Computed values

Compound & Symmetry & Case & Method & Result & lab value \\
\hline
NaZr3N4 & R-3m & - & r2SCAN & spin polarisation of the current, negative for the minority spin 0.00 %; lowest plasma frequency of any direction 0.73 eV; highest plasma frequency of any direction 3.83 eV; resistivity times mean free path 26.3 10⁻¹⁶ Ω m²; resistivity times mean free path, along the best axis 17.8 10⁻¹⁶ Ω m²; resistivity times mean free path, along the worst axis 486.1 10⁻¹⁶ Ω m² & - \\
defect chalcopyrite CdIn2Se4 & I-4 & - & r2SCAN+rVV10 & density 5.46 g/cm³; energy above competing phases -25 meV/atom; cohesive energy 3.20 eV/atom & density = 5.54 g/cm³ (β) \\
Si$_5$O$_{25}$P$_6$ & R$\bar{3}$, no. 148 & (01$\bar{1}$2) surface & r2SCAN+rVV10 & surface energy 1.6 J/m² & - \\
ordered CdTe$_{0.2}$S$_{0.8}$ & I$\bar{4}$, no. 82 & - & HSE06+D3 & calculated band gap 2.0 eV & CdTe0.2S0.8 (alloy, wurtzite, P63mc): optical gap = 2.0 eV (film, direct allowed transition, optical transmission) \\
ordered CdTe$_{0.8}$Se$_{0.2}$ & I$\bar{4}$, no. 82 & - & r2SCAN+rVV10 & energy of formation -0.6 eV per atom & - \\
MgAs$_4$ (magnesium arsenide) & P4$_1$2$_1$2, no. 92 & - & r2SCAN & lattice thermal conductivity in its best direction at 300 K by the Boltzmann equation in r2SCAN 3.26 W/(m K) & - \\
intermetallic Ba$_3$Ag$_3$Zn & Cmcm, no. 63 & (001) surface & r2SCAN & surface energy 0.4 J/m² & - \\
TaVO5 & Pnma & - & G0W0@r2SCAN (with r2SCAN's spin-orbit coupling added) & calculated least direct gap by G0W0 with spin-orbit coupling 4.00 eV; calculated excess of the least direct gap over the band gap by G0W0 with spin-orbit coupling 0.03 eV & - \\
Mn3PaO6 & P1 & - & HSE06, on the structure from r2SCAN & electronic permittivity 4.67 & - \\
CdAg$_2$SiSeS$_3$ & Cm, no. 8 & - & HSE06+D3 & calculated least direct gap 2.12 eV; density 4.97 g/cm³; energy above competing phases 25 meV/atom & - \\
ZrGeTe & P4/nmm, no. 129 & - & r2SCAN+rVV10 & density 7.07 g/cm³; energy above competing phases -59 meV/atom; cohesive energy 5.10 eV/atom; states at Fermi level 0.18 per eV per atom & density = 7.51 g/cm³ (tetragonal, directly measured, not X-ray) \\
Cu2ZnSiTeSe3 & Cm & - & a fit to the RPA's screening (on r2SCAN's bands) & inverse range of the screening 1.23 Å⁻¹ & - \\
ReP$_3$ (rhenium phosphide) & Pnma, no. 62 & - & r2SCAN & electrons' distance to the next band at their edge 0.16 eV; holes' least distance to the next band, among the states near their edge 0.00 eV; hole mass in the lightest direction 0.39 mₑ; hole mass in the heaviest direction 0.84 mₑ; distance from the holes' edge to the other spin's 0.00 eV; holes' distance to the next band at their edge 0.06 eV & - \\
Sc$_3$PtSi$_3$ (scandium platinum silicide) & Pnma, no. 62 & (312) surface & r2SCAN & surface energy 1.6 J/m² & - \\
intermetallic Ti$_5$Mo$_3$ & R$\bar{3}$m, no. 166 & - & r2SCAN & bulk modulus 154 GPa & - \\
Pb$_3$GeS$_4$ & I4/mmm, no. 139 & - & r2SCAN+rVV10 & net moment 0.0 μB per atom & - \\
intermetallic MnFeCo$_2$ & P4/mmm, no. 123 & - & r2SCAN & volume 11 Å³ per atom & - \\
Pd$_9$ZnSb$_2$ (palladium zinc antimonide) & P4/mmm, no. 123 & - & r2SCAN & energy of formation -0.4 eV per atom & - \\
KNaPtTe2 & Cmc21 & - & r2SCAN+rVV10 & density 5.78 g/cm³; energy above competing phases 19 meV/atom; cohesive energy 3.49 eV/atom & - \\
KAlTe2 & I4/mcm & - & AMSET without the carriers' screening of phonons (r2SCAN's bands fitted to HSE06's, with spin-orbit coupling) & share of polar phonons in the pure crystal's scattering of electrons at 600 K 100 %; ratio of the best axis's peak power factor with electrons at 600 K by AMSET to the worst axis's at that doping 2.0; peak power factor with electrons at 600 K by AMSET along the best axis 7.1 μW/(cm K²); conductivity with 10¹⁹ electrons per cm³ at 600 K by AMSET 43 S/cm; mobility with 10¹⁹ electrons per cm³ at 600 K by AMSET 27 cm²/(V s) & - \\
In$_2$AlP$_3$ (indium aluminum phosphide) & Cc, no. 9 & - & r2SCAN & bulk modulus 75 GPa & - \\
ZnTi$_6$N$_4$ (zinc titanium nitride) & Cmcm, no. 63 & - & r2SCAN with the coupling to phonons & Sommerfeld coefficient γ in r2SCAN, with any correction for spin-orbit coupling 18.26 mJ/(mol K²) & - \\
LaTiNbO$_6$ (lanthanum titanium niobium oxide) & P3, no. 143 & - & r2SCAN & bulk modulus 140 GPa & - \\
ScZrCoSi$_2$ (scandium zirconium cobalt silicide) & C2/m, no. 12 & - & r2SCAN & width of the hyperbolic range of photon energy 0.00 eV; chroma C* 5; lightness L* 75; redness a* -1; yellowness b* 4; least plasma energy over polarisations 1.89 eV & - \\